First-principles data

NdTeCl in P4/nmm, tetragonal, electrons in the conduction band / HSE06 hybrid DFT / S (300 K, doping 1e+18 cm⁻³) -372 uV/K / S (300 K, doping 1e+19 cm⁻³) -185 uV/K / S (300 K, doping 1e+20 cm⁻³) -54 uV/K
SmMnSbO in P4/nmm, tetragonal, calculated at 300 K / r2SCAN meta-GGA / median phonon mean free path for heat conduction 23 nm / median speed of heat-carrying phonons 1.9 km/s / median τ of heat-carrying phonons 13 ps
Ca$_4$Bi$_2$Te in I$\bar{4}$2d, tetragonal, electrons in the conduction band / r2SCAN + spin-orbit coupling (remark: The undoped crystal's own electrons and holes change the coefficient by 10 μV/K or more up to 10¹⁹ per cm³ at 900 K, and the second set's often at heavier doping and lower temperature too. Those values hang on the gap, and on giving electrons and holes the same relaxation time. r2SCAN usually makes a gap too narrow. HSE06 gives these bands a gap of 1.19 eV) / (PF/τ)_max (300 K) 22 ×10¹⁰ W/(m K² s) / (PF/τ)_max (600 K) 38 ×10¹⁰ W/(m K² s) / (PF/τ)_max (900 K) 45 ×10¹⁰ W/(m K² s)
Re$_4$Si$_7$ in Cm, monoclinic / r2SCAN + spin-orbit coupling (remark: The undoped crystal's own electrons and holes change the coefficient by 10 μV/K or more up to 10¹⁹ per cm³ at 300 K, up to 10²⁰ at 600 K and up to 10²⁰ at 900 K, and the second set's often at heavier doping and lower temperature too. Those values, of which some even have their sign reversed, hang on the overlap, and on giving electrons and holes the same relaxation time. HSE06 gives these bands a gap of 0.25 eV) / thermopower S at 300 K (undoped, direction of third-highest electrical conductivity) -190 uV/K / thermopower S at 600 K (undoped, direction of third-highest electrical conductivity) -223 uV/K / thermopower S at 900 K (undoped, direction of third-highest electrical conductivity) -239 uV/K